Calculated properties

compound, system, functional, remark, N-H bond length (min) [Å], max. N-H bond distance [Å], nitrogen–boron bond length [Å], H-to-acceptor separation in the H bond donated to nitrogen [Å], vertical position with respect to the top non-H surface atom prior to adsorption [Å]
β-Si₃N₄(0001) surface with 6.0 NH₂ and 6.0 NH groups per nm², "N atom (in BClH2N; bonded to 2 H and B; donating an H bond to N) of the adsorbed product of the step N-BCl2* + NH3 → N-BCl(NH2)* + HCl (earlier: BCl3 binds at N-H and loses Cl as HCl), surface coverage 0.67 nm⁻²", r²SCAN+rVV10, the product may have lower forms, 1.00, 1.02, 1.40, 2.10, 1.9